With rev-vdW-DF2//r2SCAN+rVV10, we obtain for benzaldehyde adsorbed on amorphous SiO<sub>2</sub> surface with an OH density of 4.1 nm⁻² (1.45 nm² cell) (remark: not checked against measurements; one patch of a glass that a learned potential made; the slab has a lower form) a molecular adsorption energy (negative if bound) of -1.26 eV.

Calculations on RuO4 adsorbed on clean (110) facet of W (1.13 nm² cell) with RPBE//r2SCAN+rVV10 (remark: not checked against measurements; a lower, reacted state exists) yield a molecular adsorption energy (negative if bound) of -7.11 eV.

Calculations on (cyclopentadienyl)tris(dimethylamido)hafnium adsorbed on a full inhibitor layer of butyltrihydroxysilane (bound by Si(nBu)(OH)3 + NH2* → SiC4H11O3* + NH3; 3.4 per nm²), less one molecule per cell, on amorphous Si3N4 with 4.3 NH2 and 4.3 NH per nm² (1.16 nm² cell) with HSE06-D3(BJ)//r2SCAN+rVV10 (remark: not checked against measurements; one patch of a glass that a learned potential made; the reference layer relaxed to a lower form; the slab has a lower form) yield a molecular adsorption energy (negative if bound) of -1.16 eV.

With r2SCAN+rVV10, we obtain for (1-ethyl-1,4-cyclohexadiene)(ethylbenzene)ruthenium adsorbed on clean (0001) facet of Ru (1.01 nm² cell) (remark: crowded by its periodic images; the adsorbed molecule has a nearly broken bond) a molecular adsorption energy (negative if bound) of -3.40 eV.

Calculations on Mo(CO)6 adsorbed on a full inhibitor layer of (dimethylamino)trimethylsilane (bound by SiMe3(NMe2) + H* → SiC3H9* + C2H7N; 2.7 per nm²), less one molecule per cell, on amorphous Al2O3 with 7.2 OH per nm² (1.11 nm² cell) with rev-vdW-DF2//r2SCAN+rVV10 (remark: not checked against measurements; one patch of a glass that a learned potential made; the slab has a lower form) yield a molecular adsorption energy (negative if bound) of -0.50 eV.